First-principles data

Calculations on Ba2SrMg3O6 (C2) with HSEsol (remark: doubtful) yield a directionally averaged hole effective mass (harmonic mean) of 3.093 mₑ. Calculations on BaSb2AlGaO7 (R3, No. 146) with r2SCAN yield a directionally averaged hole effective mass (harmonic mean) of 1.540 mₑ and an E_mix (ref. BaSb2Al2O7 and BaSb2Ga2O7, both R32) of -0.120 meV/atom. With M06-SX, we obtain for FrRbK2Br2Cl2 (P2/m, No. 10) (remark: doubtful) a directionally averaged hole effective mass (harmonic mean) of 1.536 mₑ. With MS-PBEl, we obtain for Fe4Sb4SeS3 (P1, No. 1) (remark: doubtful) a directionally averaged hole effective mass (harmonic mean) of 0.982 mₑ. Calculations on Ca6SeTe2S3 (C2) with r2SCAN yield a directionally averaged hole effective mass (harmonic mean) of 0.435 mₑ, an arithmetic mean of the Voigt and Reuss shear moduli of 34.09 GPa, a Hill-averaged Young's modulus of 83.41 GPa, an E_mix (ref. Ca6SeTe5 and Ca6SeS5, both C2/m) of 48.60 meV/atom, a Hill-averaged Poisson ratio of 0.223 and a longitudinal wave speed c_L in a polycrystal of 5.258 km s⁻¹. Calculations on La5InSc2O12 (P1, No. 1) with r2SCAN (remark: doubtful) yield a directionally averaged hole effective mass (harmonic mean) of 4.093 mₑ. Calculations on CdZn4S4Te (C2, No. 5) with r2SCAN yield a directionally averaged hole effective mass (harmonic mean) of 0.490 mₑ. With LDA, we obtain for a sheet of ZrBrCl (R3m) (2 layers) a directionally averaged hole effective mass (harmonic mean) of 0.438 mₑ. Calculations on Bi2PbSnO6 (R3, No. 146) with PBEsol yield a directionally averaged hole effective mass (harmonic mean) of 1.345 mₑ and a highest zone-center phonon frequency of the computed cell of 544.0 cm^-1. With PBEsol, we obtain for AlIn3Ge4O14 (R-3m, No. 166) a directionally averaged hole effective mass (harmonic mean) of 2.094 mₑ. With r2SCAN+rVV10, we obtain for a free-standing 2D crystal of Sr2SnI6 (C2/m, No. 12) (1 layer thick) a directionally averaged hole effective mass (harmonic mean) of 1.283 mₑ. Calculations on a free-standing 2D crystal of Ge4SSe3 (Cmc2_1, No. 36) (1 layer thick) with LDA yield a directionally averaged hole effective mass (harmonic mean) of 0.243 mₑ.